{"formula": "4H-SiC", "sg": "P63mc", "case": "Ga on Si's site next to a vacancy of C, in its lowest form at each charge", "xc": "DFT-HSE06", "remark": "not checked against measurements", "change in defect formation energy at -1.5% volumetric strain under hydrostatic deformation, charge state +1, Fermi level at the VBM [meV]": 40, "change in defect formation energy at +1.5% volumetric strain under hydrostatic deformation, charge state +1, Fermi level at the VBM [meV]": -50, "change in defect formation energy at -2% biaxial strain in the (001) plane for charge state +1, with the Fermi level at the VBM [meV]": 76, "change in defect formation energy at +2% biaxial strain in the (001) plane for charge state +1, with the Fermi level at the VBM [meV]": -33, "E_form(ε = -1%) − E_form(ε = 0), uniaxial σ ∥ [100], q = +1, E_F = E_V, lowest-energy orientation [meV]": 66, "E_form(ε = +1%) − E_form(ε = 0), uniaxial σ ∥ [100], q = +1, E_F = E_V, lowest-energy orientation [meV]": 1}
{"formula": "monoclinic HfO2", "case": "complex formed by yttrium on the hafnium site and titanium on the hafnium site, lowest-energy structure taken separately for each charge", "xc": "DFT-HSE06", "remark": "not checked against measurements", "change in defect formation energy at -1.5% volumetric strain under hydrostatic deformation, charge state -1, Fermi level at the VBM [meV]": 60, "change in defect formation energy at +1.5% volumetric strain under hydrostatic deformation, charge state -1, Fermi level at the VBM [meV]": -55, "change in defect formation energy at -2% biaxial strain in the (001) plane for charge state -1, with the Fermi level at the VBM [meV]": 65, "change in defect formation energy at +2% biaxial strain in the (001) plane for charge state -1, with the Fermi level at the VBM [meV]": -74, "formation energy change ΔE_form at the VBM for defect charge -1 (uniaxial stress ∥ [100], -1% strain) [meV]": 50, "formation energy change ΔE_form at the VBM for defect charge -1 (uniaxial stress ∥ [100], +1% strain) [meV]": -50}